crystal, method, remark, energy of the defect at the boundary minus that of the same defect in bulk CuAl2 [eV]
diffusion of the Al self-interstitial along the (101)[010] symmetric tilt grain boundary in θ-CuAl2, DFT (PBEsol), "not checked against measurements; the defect's lowest form includes an antisite, and might come apart; a lower structure of the clean boundary exists", -0.71